Calculated properties

Formula & Space group & Functional & Remark & Static ε$_r$ & experiment \\
\hline
monoclinic Zn$_5$S$_3$Se$_2$ & C2 & PBEsol & - & 9.6 & - \\
orthorhombic LiH$_3$Si$_2$O$_6$ & Fdd2 & PBEsol & - & 6.2 & - \\
rhombohedral GaAl$_2$ScO$_6$ & R3 & PBEsol & - & 14.5 & - \\
Li8TeS3 & Pm-3m & PBEsol & - & 8.2 & - \\
monoclinic Zn$_2$CaCs$_2$Se$_2$S$_2$ & C2/m & PBEsol & - & 10.5 & - \\
monoclinic NbAlO$_4$ & P2 & PBEsol & - & 5.5 & NbAlO4 (C2/m): static permittivity = 12 (ceramic, microwave frequency) \\
rhombohedral CaB$_2$SiO$_6$ & R$\bar{3}$ & PBEsol & - & 8.8 & - \\
monoclinic LuHOSe & P2$_1$/m & PBEsol & - & 14.0 & - \\
monoclinic Pd$_2$Ca$_2$TeSeO$_{12}$ & C2 & PBEsol & - & 10.8 & - \\
monoclinic Y$_3$Ca$_3$AsP$_2$S$_3$ & Cm & PBEsol & doubtful & 21.1 & - \\
tetragonal SnZnNa$_2$S$_4$ & I$\bar{4}$2m & PBEsol & - & 7.5 & - \\
triclinic Sn$_5$GeSi$_6$N$_{16}$ & P1 & r2SCAN & - & 10.8 & - \\
tetragonal Al$_2$CaTe$_4$ & I422 & PBEsol & - & 16.2 & - \\
tetragonal SnMgN$_2$ & I$\bar{4}$2d & PBEsol & doubtful & 10.5 & - \\
tetragonal Be$_2$SrPAs & I4mm & PBEsol & doubtful & 28.5 & - \\
monoclinic Al$_3$Zn$_2$MgSb$_3$Te$_3$ & Cm & PBEsol & - & 11.9 & - \\
Be8SeO7 & P3m1 & PBEsol & - & 9.2 & - \\
trigonal Al$_6$GaInN$_8$ & P3m1 & PBEsol & doubtful & 9.5 & - \\
Cs2Bi2O5 & P1 & PBEsol & - & 13.3 & - \\
triclinic W$_3$Li$_4$Na$_2$O$_{12}$ & P$\bar{1}$ & r2SCAN & - & 4.8 & - \\
triclinic Li$_3$NaH$_{12}$Si$_8$O$_{24}$ & P1 & PBEsol & doubtful: the cell isn't fully relaxed & 6.0 & - \\
BaCaY$_{4}$O$_{8}$ & F$\bar{4}$3m & PBEsol & - & 14.6 & - \\
tetragonal SnMgK$_2$Te$_4$ & I$\bar{4}$2m & SOGGA & doubtful & 11.6 & - \\
cubic ScRa$_2$SbO$_6$ & Fm$\bar{3}$m & PBEsol & - & 21.2 & - \\